First-principles data

Task: estimate the DFT-r2SCAN result for Sc2(SO4)3 in R-3c.
Answer: EFG Vzz (Sc) 0.41 ×10²¹ V/m², Sc-site field-gradient asymmetry parameter 0.00, Sc quadrupolar coupling constant CQ (absolute value) 2.20 MHz, highest Sc NQR frequency 0.472 MHz, EFG Vzz (S) 0.89 ×10²¹ V/m² and S-site field-gradient asymmetry parameter 0.19